{"compound": "La2Cu4Ge3As", "space_group": "P4mm", "method": "r²SCAN", "volume [Å³/atom]": 18.1}